DFT results

Hf$_3$ZrO (Cm) was studied in DFT (r2SCAN), where its median-to-maximum ratio of the plasma frequencies along the three principal axes equals 0.86, its solar absorption efficiency of a flat surface equals 44 %, its light transmittance τ$_v$ of a layer of thickness 10 nm under daylight illumination equals 21 %, its localized surface plasmon resonance quality factor −ε$_1$/ε$_2$ at 633 nm equals 0.00, its reflectance R at λ = 633 nm equals 52 % and its 633 nm reflectivity contrast between light polarizations equals 6 points. Within DFT (r2SCAN), NpMn$_2$ (Fd$\bar{3}$m) is found to have a median-to-maximum ratio of the plasma frequencies along the three principal axes of 1, a solar absorption efficiency of a flat surface of 36 %, a light transmittance τ$_v$ of a layer of thickness 10 nm under daylight illumination of 20 %, a localized surface plasmon resonance quality factor −ε$_1$/ε$_2$ at 633 nm of 0.54, a reflectance R at λ = 633 nm of 72 % and a 633 nm reflectivity contrast between light polarizations of 0 points. ThMgNi$_4$ (F$\bar{4}$3m) was studied in DFT (r2SCAN), where its median-to-maximum ratio of the plasma frequencies along the three principal axes equals 1, its solar absorption efficiency of a flat surface equals 42 %, its light transmittance τ$_v$ of a layer of thickness 10 nm under daylight illumination equals 23 %, its localized surface plasmon resonance quality factor −ε$_1$/ε$_2$ at 633 nm equals 0.00, its reflectance R at λ = 633 nm equals 54 % and its 633 nm reflectivity contrast between light polarizations equals 0 points. Within DFT (r2SCAN), iridium ditelluride (IrTe$_2$) (C2/m) is found to have a median-to-maximum ratio of the plasma frequencies along the three principal axes of 0.93, a solar absorption efficiency of a flat surface of 49 %, a localized surface plasmon resonance quality factor −ε$_1$/ε$_2$ at 1550 nm of 0.00, a reflectance R at λ = 1550 nm of 57 % and a 1550 nm reflectivity contrast between light polarizations of 13 points.